{"formula": "CsCl-type MnV(110) surface", "case": "slab thickness = 15.9 Å", "xc": "DFT-LDA", "remark": "doubtful", "surface formation energy [J m⁻²]": 3.61}
{"formula": "MoNiP", "sg": "P-62m, no. 189", "case": "neutral Mo monovacancy, 27-atom cell, μ_i = μ_i(pure element)", "xc": "r2SCAN+SOC", "remark": "doubtful: it includes the strain energy of another functional's geometry", "formation energy [eV]": 0.27}
{"formula": "Sn2GeHfO8", "sg": "Pmmm", "xc": "r2SCAN meta-GGA", "average volume per atom [Å³/atom]": 11.6}
{"formula": "Al₂AsEuGa(11-20) surface", "sg": "P3m1, no. 156", "case": "slab thickness = 4.2 Å", "xc": "DFT (PBEsol)", "surface formation energy [J m⁻²]": 0.84}